DFT results

crystal	symmetry	case	method	remark	result	experiment
silicon monotelluride (SiTe)	Cmc2₁	S substituting for Te (S_{Te}), S doping level: 4.17%	HSE06+D3	-	calculated widest gap near the Fermi level 1.055 eV; calculated gap between filled and empty levels 1.055 eV	undoped SiTe (amorphous): optical gap 1.24 eV (mobility edge to mobility edge transition, pump-probe reflectivity)
AuVNb	Cmmm	-	DFT (LDA)	doubtful: it includes the strain energy of another functional's geometry	energy of mixing from Nb2Au and V2Au in the Fmmm structure 22.07 meV/atom	-
TiZrTe₄	P2/m	-	r2SCAN-L	-	density of states within about 0.4 eV of the Fermi level 0.432 states/eV per atom	-
ZnLaAs₂(100) surface	P4/nmm	8.1-Å-thick slab	rev-vdW-DF2	-	work function 3.93 eV	-
Ru2Co5Ni3	P3m1	-	DFT-HSE06	-	density of states within about 0.4 eV of the Fermi level 0.431 states/eV per atom; spin polarisation near the Fermi level -36.44 %; largest spin moment on one atom 2.177 μB	-
Y₄AsSe₃	I4/mmm	S substituting for Se (S_{Se}) (site 1 of 2), site fraction 1/12	DFT-r2SCAN	-	substitution energy -0.38 eV	-
Pt₄Co	-	(101̄1) slab, ~7 Å slab cut parallel to the {733} planes of the cubic parent structure	DFT-r2SCAN	-	density of states within about 0.2 eV of the Fermi level 1.246 states/eV per atom; spin polarisation near the Fermi level -27.33 %; largest spin moment on one atom 2.232 μB	-
AlAu(010) surface	Pnma	5.3-Å-thick slab	LDA+SOC	-	density of states within about 0.2 eV of the Fermi level 0.316 states/eV per atom	-